When the (110) surface of Zr3Si (P42/n) (7.7 Å film) is calculated with r²SCAN+D3(BJ), the density of states N(E) averaged over approximately EF ± 0.2 eV is 0.910 states/eV per atom.

When Hf1 Mo1 N2 (P-6m2) is calculated with GGA-PBE, the density of states N(E) averaged over approximately EF ± 0.2 eV is 0.636 states/eV per atom and the mean magnitude of the group velocity on the Fermi surface is 2.794 10⁵ m/s.

We ran r²SCAN+rVV10 on a body-centered cubic W(111) slab (3.6 Å slab) and found that its density of states N(E) averaged over approximately EF ± 0.2 eV is 1.500 states/eV per atom.

When Co4HfZrSi4 (C2/m) is calculated with GGA-PBEsol, the density of states N(E) averaged over approximately EF ± 0.2 eV is 0.508 states/eV per atom.

We ran GGA-PBEsol on MgYAg (P-62m) and found that its density of states N(E) averaged over approximately EF ± 0.2 eV is 0.874 states/eV per atom.

When a (110)-cut slab of In1 Te1 (with a thickness of about 13 Å) is calculated with revPBE, the density of states N(E) averaged over approximately EF ± 0.2 eV is 0.476 states/eV per atom.

When an orthorhombic PtSi(010) slab (Pnma) (5.4 Å slab) is calculated with GGA-PBEsol, the density of states N(E) averaged over approximately EF ± 0.2 eV is 0.410 states/eV per atom.

When beta-NiAs2 is calculated with DFT-LDA, the density of states N(E) averaged over approximately EF ± 0.2 eV is 0.410 states/eV per atom.